Simulation summary

According to r²SCAN, TiSn7O16 [Immm] has a VB1–VB2 splitting of 0.50 eV.
At the GW (G₀W₀@r2SCAN) level, MgZn(SO4)2 [P21/c] shows a theoretical direct band gap of 8.56 eV, a Z(VBM) of 0.81, a Z(CBM) of 0.86, a theoretical band-gap energy (incl. SOC) of 8.40 eV and a theoretical lowest direct energy gap with spin–orbit effects of 8.56 eV.
At the r²SCAN level, Rh3PtB2 [Pm] shows an interband imaginary permittivity ε″ at 3 eV of 12 and an interband imaginary permittivity ε″ at 5 eV of 10.
At the r2SCAN+U level, Mn3Cr3Te2O16 [P1] shows a theoretical direct band gap of 0.48 eV and a theoretical band-gap energy (incl. SOC) of 0.32 eV.
According to r²SCAN, MnRh2IrS8 [P2/m] has an atomic volume of 15.7 Å³ per atom.
At the r²SCAN level, Ca2FeIr3Si4 [P-4m2] shows a resistivity–mean free path product along the worst axis of 60.8 ×10⁻¹⁶ Ω m².
According to r²SCAN, Y2Pd4GeSi3 [P-4m2] has a colour parameter L* of 77, a CIE a* of 6, a color parameter b* of 10 and a C*ab of 11.
At the r2SCAN shifted to the HSE06 gap level, NaBiB2O5 [C2] shows a refractive index nb at 589 nm of 1.76, a n (λ = 589 nm, E at 40° to c) of 1.78 and a 589 nm refractive index along an indicatrix axis inclined at 38° to a of 1.87.
According to r²SCAN, cubic double perovskite NaBa2OsO6 has a G of 49.4 GPa, a Young's modulus of 126 GPa, a Poisson ratio (ν) of 0.28, a crystal density of 6.84 g/cm3, a bulk modulus under hydrostatic loading of 94.2 GPa and a universal anisotropy index A^U of 0.01.
According to r2SCAN shifted to the HSE06 gap+SOC, tetragonal BIT has a RI (long-wavelength limit) of 2.57, a high-frequency dielectric constant of 6.63, an index of refraction n for 589 nm light of 2.71, a long-wavelength birefringence of 0.099, a refractive-index anisotropy at 589 nm of 0.125 and a lowest photon energy with direct absorption coefficient α_dir ≥ 1 μm⁻¹ of 3.50 eV. Experimentally, Bi4Ti3O12 (phase not stated) has a refractive index of 2.59 (single crystal).
According to r2SCAN+rVV10, Rb2US3 [C2/m] has a mean net atomic charge of Rb from Bader analysis of 0.80 e, a mean net atomic charge of U from Bader analysis of 2.12 e and a mean net atomic charge of S from Bader analysis of -1.24 e.
At the r²SCAN level, TaMoPt6 [Pmm2] shows an elastic constant C44 of 120 GPa, an elastic constant C55 of 89.5 GPa and an elastic constant C66 of 61.7 GPa.